{"formula": "Ga3PdSr2", "sg": "P-6m2, #187", "xc": "PBEsol", "density of states within about 0.2 eV of the Fermi level [states/eV per atom]": 0.625, "shear modulus (Hill average) [GPa]": 25.52, "Young's modulus (Hill average) [GPa]": 65.32, "elastic constant C11 [GPa]": 108.0, "elastic constant C12 [GPa]": 45.48, "elastic constant C13 [GPa]": 34.02}
{"formula": "AlLaPd2", "sg": "Pmmn, #59", "case": "at the lattice parameters of SrPd2Al", "xc": "HSE12s+SOC", "remark": "doubtful", "density of states within about 0.2 eV of the Fermi level [states/eV per atom]": 0.511}
{"formula": "COZr2", "sg": "R-3m, #166", "case": "uniaxial strain ∥ [0001]: +1%, transverse dimensions constant", "xc": "r²SCAN", "density of states within about 0.2 eV of the Fermi level [states/eV per atom]": 0.286, "mean Fermi velocity [10⁵ m/s]": 6.594, "Drude plasma energy (mean over directions) [eV]": 5.742, "Drude plasma energy (in the basal plane) [eV]": 6.607, "Drude plasma energy (along c) [eV]": 3.405, "resistivity times mean free path, ρλ (mean over directions) [10⁻¹⁶ Ω m²]": 12.55}
{"formula": "AuB4Ba2Ir2Rh", "sg": "C222, #21", "xc": "r²SCAN", "density of states within about 0.2 eV of the Fermi level [states/eV per atom]": 0.339}